Calculated properties

## Zn8In3Ga5O20 in R3m
r2SCAN results
B0: 175 GPa

## AgCuIn2Te2Se2 in C2
r2SCAN+rVV10 results
B0: 53 GPa